Calculated properties

- MgCuO2 (R-3m, #166): r²SCAN (remark: doubtful: it includes the strain energy of another functional's geometry) ΔE<sub>f</sub> -1.70 eV atom⁻¹
- FeP (P63/mmc): PBEsol ΔE<sub>f</sub> -0.55 eV atom⁻¹; vs expt.: FeP (Pnma): formation enthalpy -28 kcal/mol, or -0.607 eV/atom (298 K)
- Al<sub>2</sub>B<sub>3</sub>N<sub>4</sub>P (R3m): LDA (remark: doubtful: it includes the strain energy of another functional's geometry) ΔE<sub>f</sub> -1.03 eV atom⁻¹
- NiCoAl (I4mm): PBEsol ΔE<sub>f</sub> -0.31 eV atom⁻¹
- CaAl2Si2-type BaCd2As2 (P-3m1): PET-OMAD-S (machine-learned potential) ΔE<sub>f</sub> -0.62 eV atom⁻¹
- LiRhNiBi (F-43m): MACE-MPA-0 (machine-learned potential) ΔE<sub>f</sub> -0.14 eV atom⁻¹
- ordered SnSe<sub>1.25</sub>Te<sub>0.75</sub> (P3m1): PBE+D3(BJ) ΔE<sub>f</sub> -0.15 eV atom⁻¹
- ordered RbTa<sub>0.5</sub>Nb<sub>0.5</sub>O<sub>3</sub> (Fm-3m): WC ΔE<sub>f</sub> -2.58 eV atom⁻¹